Within r2SCAN, the Cu-Zn compound Cu2Zn7 (P-31m) is found to have a states at the Fermi level per eV per atom of its element (Cu 3d) of 0.063 and a states at the Fermi level per eV per atom of its element (Zn 3d) of 0.007. Within r2SCAN, triiron aluminide (P2/m) is found to have a states at the Fermi level per eV per atom of its element (Fe 3d) of 0.43 and a states at the Fermi level per eV per atom of its element (Al 3p) of 0.20. InGe2SbTe5 (P3m1) was studied in r2SCAN+rVV10, where its states at the Fermi level per eV per atom of its element (In 5s) equals 0.47, its states at the Fermi level per eV per atom of its element (In 5p) equals 0.12, its states at the Fermi level per eV per atom of its element (Ge 4s) equals 0.085, its states at the Fermi level per eV per atom of its element (Ge 4p) equals 0.085, its states at the Fermi level per eV per atom of its element (Sb 5s) equals 0.033 and its states at the Fermi level per eV per atom of its element (Sb 5p) equals 0.33. cobalt chromium iodide (CoCrI6) (C2/c) was studied in r2SCAN+U+rVV10, where its states at the Fermi level per eV per atom of its element (Co 3d) equals 0.26, its states at the Fermi level per eV per atom of its element (Cr 3d) equals 0.17 and its states at the Fermi level per eV per atom of its element (I 5p) equals 1.07. Ag3F4 (I4/mmm) was studied in r2SCAN, where its states at the Fermi level per eV per atom of its element (Ag 4d) equals 0.87 and its states at the Fermi level per eV per atom of its element (F 2p) equals 0.33. gold antimonide (Au2Sb) (Cmcm) was studied in r2SCAN, where its states at the Fermi level per eV per atom of its element (Au 5d) equals 0.12, its states at the Fermi level per eV per atom of its element (Sb 5s) equals 0.038 and its states at the Fermi level per eV per atom of its element (Sb 5p) equals 0.60. platinum zirconium nitride (PtZr6N4) (Cmcm) was studied in r2SCAN, where its states at the Fermi level per eV per atom of its element (Pt 5d) equals 0.27, its states at the Fermi level per eV per atom of its element (Zr 4d) equals 0.52 and its states at the Fermi level per eV per atom of its element (N 2p) equals 0.094. Within r2SCAN, the Fe-Pd-Bi compound FePd6Bi (Fm-3m) is found to have a states at the Fermi level per eV per atom of its element (Fe 3d) of 0.35, a states at the Fermi level per eV per atom of its element (Pd 4d) of 0.10, a states at the Fermi level per eV per atom of its element (Bi 6s) of 0.022 and a states at the Fermi level per eV per atom of its element (Bi 6p) of 0.18. Within r2SCAN, the La-Rh-Ga compound La4RhGa12 (Im-3m) is found to have a states at the Fermi level per eV per atom of its element (La 5d) of 0.39, a states at the Fermi level per eV per atom of its element (La 4f) of 0.098, a states at the Fermi level per eV per atom of its element (Rh 4d) of 0.45, a states at the Fermi level per eV per atom of its element (Ga 4s) of 0.057 and a states at the Fermi level per eV per atom of its element (Ga 4p) of 0.25. the Y-Sc-Ni-Pt compound YScNiPt (F-43m) was studied in r2SCAN, where its states at the Fermi level per eV per atom of its element (Y 4d) equals 0.54, its states at the Fermi level per eV per atom of its element (Sc 3d) equals 0.55, its states at the Fermi level per eV per atom of its element (Ni 3d) equals 0.55 and its states at the Fermi level per eV per atom of its element (Pt 5d) equals 0.20. Within r2SCAN, La5RuAg (C2/c) is found to have a states at the Fermi level per eV per atom of its element (La 5d) of 0.91, a states at the Fermi level per eV per atom of its element (La 4f) of 0.10, a states at the Fermi level per eV per atom of its element (Ru 4d) of 0.32 and a states at the Fermi level per eV per atom of its element (Ag 4d) of 0.050. Within r2SCAN, HfNi4Pd (F-43m) is found to have a states at the Fermi level per eV per atom of its element (Hf 5d) of 0.57, a states at the Fermi level per eV per atom of its element (Ni 3d) of 0.81 and a states at the Fermi level per eV per atom of its element (Pd 4d) of 0.37. the Y-Sc-Ga compound Y2ScGa (P4/mmm) was studied in r2SCAN, where its states at the Fermi level per eV per atom of its element (Y 4d) equals 0.58, its states at the Fermi level per eV per atom of its element (Sc 3d) equals 0.58, its states at the Fermi level per eV per atom of its element (Ga 4s) equals 0.013 and its states at the Fermi level per eV per atom of its element (Ga 4p) equals 0.24. Within r2SCAN, the Zr-Rh-Ir compound Zr2Rh3Ir3 (Pmmm) is found to have a states at the Fermi level per eV per atom of its element (Zr 4d) of 0.43, a states at the Fermi level per eV per atom of its element (Rh 4d) of 0.56 and a states at the Fermi level per eV per atom of its element (Ir 5d) of 0.65. the Hf-Pd-Au compound HfPd4Au3 (P4/mmm) was studied in r2SCAN, where its states at the Fermi level per eV per atom of its element (Hf 5d) equals 0.31, its states at the Fermi level per eV per atom of its element (Pd 4d) equals 0.10 and its states at the Fermi level per eV per atom of its element (Au 5d) equals 0.089. the Ba-Cu-In compound BaCuIn4 (Pmma) was studied in r2SCAN, where its states at the Fermi level per eV per atom of its element (Ba 5d) equals 0.38, its states at the Fermi level per eV per atom of its element (Cu 3d) equals 0.079, its states at the Fermi level per eV per atom of its element (In 5s) equals 0.086 and its states at the Fermi level per eV per atom of its element (In 5p) equals 0.26.